DFT results

We ran hybrid DFT (HSE06) on Al2AgS4 [P-42m] (ε_biax = +0.5% in the (001) plane) and found that its cell volume per atom is 22.3 Å³ per atom.
We ran DFT (r2SCAN) on GeSi5 [P-3m1] ([0001] axis strained uniaxially by +1%) and found that its cell volume per atom is 20.7 Å³ per atom.